DFT results

* monoclinic ZrO₂ of space group P21/c doped with Y at a 3.12% cation-site fraction and Cl at a 1.56% anion-site fraction, stress-free, one quasi-random Zr31YO63Cl cell: r2SCAN+rVV10 mean Z* of Y 3.99 e, mean Z* of Zr 5.29 e, mean Z* of O -2.65 e, mean Z* of Cl -1.20 e